Simulation summary

| crystal | symmetry | system | theory | remark | substitution energy [eV] |
|---|---|---|---|---|---|
| Mo2Cu3O9 | #2 | bromine dopant on an oxygen site (site 3 of 9), on 1 of 18 sublattice sites | PBEsol | doubtful: the cells may be in different spin or electronic states, so their differences needn't come from the stated change | 1.93 |
| BiSn3Sc2 | #141 | germanium dopant on a tin site (next to 2 Bi, 6 Sc and 4 Sn), on 1 of 12 sublattice sites | PET-OMat-S (machine-learned potential) | - | 0.10 |
| VBaO3Cl | #62 | sulfur dopant on an oxygen site (2-fold site), on 1 of 24 sublattice sites | r2SCAN | - | 3.06 |
| TiPt4Se10 | P-3m1 | Al substituting for Pt (site 1 of 2), 1 in 12 | rVV10 | - | -1.14 |
| infinite-layer CuCaO2 | - | platinum dopant on a calcium site, on 1 of 8 sublattice sites | PBEsol | - | 7.37 |
| LiFeAs2O7 | C2 | Bi substituting for As, 1 in 6 | HSE06 | doubtful: it includes the strain energy of another functional's geometry | 3.04 |
| B20 NiSi | #198 | ruthenium dopant on a silicon site, on 1 of 16 sublattice sites | LDA | doubtful: it includes the strain energy of another functional's geometry | -0.81 |
| Al2In5As7 | #119 | titanium dopant on an indium site (site 3 of 3), on 1 of 10 sublattice sites | r2SCAN | - | 0.22 |
| SnFeLaCaO6 | #7 | nitrogen dopant on an oxygen site (site 6 of 6), on 1 of 24 sublattice sites | PBEsol | not the ground state | 3.77 |
| 2H-InAs | - | silver dopant on an indium site, on 1 of 18 sublattice sites | SCAN+rVV10 | doubtful: it includes the strain energy of another functional's geometry | 2.02 |
| Hf3Zr2SSe9 | P3m1 | Bi substituting for Se (site 1 of 9), 1 in 36 | LDA | doubtful: it includes the strain energy of another functional's geometry | 2.39 |
| elpasolite TiNaRb2F6 | - | chlorine dopant on a fluorine site, on 1 of 24 sublattice sites | WC | doubtful: it includes the strain energy of another functional's geometry | 2.44 |
| Pd3V2 | #139 | nickel dopant on a palladium site (next to 4 Pd and 8 V), on 1 of 15 sublattice sites | MACE-MPA-0 (machine-learned potential) | - | 0.13 |
| PtPd3P | C2/m | Ir substituting for Pt, 1 in 6 | SG4 | doubtful: it includes the strain energy of another functional's geometry | 0.66 |
| Ir6WNb | #187 | manganese dopant on a tungsten site, on 1 of 6 sublattice sites | r2SCAN | - | 0.47 |
| SnAuPt6 | #123 | gallium dopant on a gold site, on 1 of 4 sublattice sites | r2SCAN+SOC | - | -1.90 |